hybrid DFT (HSE06) gives orthorhombic Fe1 O3 Tl1 in Pnma, No. 62 an average altermagnetic spin splitting (HSE06) of 0.0263 eV. a test of r2SCAN's magnetic order (no splitting calculated) predicts that cubic H6 La2 Mn1 in Fm-3m, No. 225 (remark: not an altermagnet) has an average altermagnetic spin splitting (HSE06) of 0.000 eV. a test of r2SCAN's magnetic order (no splitting calculated) predicts that pyrochlore Mn$_2$In$_2$O$_7$ (remark: not an altermagnet) has an average altermagnetic spin splitting (HSE06) of 0.000 eV. a test of r2SCAN+U's magnetic order (no splitting calculated) predicts that Ce2AlVO6 in P21/c (remark: not an altermagnet) has an average altermagnetic spin splitting (HSE06) of 0.000 eV. a study of an altermagnet's splitting in HSE06 (with r2SCAN+U's k-mesh correction) predicts that orthorhombic YMoO$_3$ in Pnma (remark: from a coarse k-mesh) has an average altermagnetic spin splitting (HSE06) of 0.017 eV. a test of r2SCAN+U's magnetic order (no splitting calculated) gives FeTiO3 in P-1 (remark: not an altermagnet) an average altermagnetic spin splitting (HSE06) of 0.000 eV. hybrid DFT (HSE06) predicts that monoclinic Li$_2$VF$_5$ in C2/c has an average altermagnetic spin splitting (HSE06) of 0.011 eV. a test of r2SCAN+U's magnetic order (no splitting calculated) predicts that monoclinic Li$_5$Cu$_2$Fe$_5$O$_{12}$ in C2 (remark: not an altermagnet) has an average altermagnetic spin splitting (HSE06) of 0.000 eV. a test of r2SCAN+U's magnetic order (no splitting calculated) predicts that monoclinic Rb$_2$Cu$_9$CdV$_6$O$_{26}$ in Pm (remark: not an altermagnet) has an average altermagnetic spin splitting (HSE06) of 0.000 eV. a test of r2SCAN+U's magnetic order (no splitting calculated) gives cubic Cu$_6$CrO$_8$ in Fm$\bar{3}$m (remark: not an altermagnet) an average altermagnetic spin splitting (HSE06) of 0.000 eV. a test of r2SCAN+U's magnetic order (no splitting calculated) gives orthorhombic V$_3$MoO$_6$ in Pna2$_1$ (remark: not an altermagnet) an average altermagnetic spin splitting (HSE06) of 0.000 eV. a test of r2SCAN's magnetic order (no splitting calculated) gives monoclinic RbYMnWO$_6$ in P2$_1$ (remark: not an altermagnet) an average altermagnetic spin splitting (HSE06) of 0.000 eV. a test of r2SCAN+U's magnetic order (no splitting calculated) gives cubic CaFe$_3$Ti$_4$O$_{12}$ in Im$\bar{3}$ (remark: not an altermagnet) an average altermagnetic spin splitting (HSE06) of 0.000 eV. hybrid DFT (HSE06) gives orthorhombic LaMoO$_3$ in Pnma an average altermagnetic spin splitting (HSE06) of 0.012 eV. a test of r2SCAN+U's magnetic order (no splitting calculated) predicts that tetragonal Cu$_3$SiO$_4$ in I$\bar{4}$2m (remark: not an altermagnet) has an average altermagnetic spin splitting (HSE06) of 0.000 eV. a test of r2SCAN+U's magnetic order (no splitting calculated) gives V9O17 in P-1 (remark: not an altermagnet) an average altermagnetic spin splitting (HSE06) of 0.000 eV.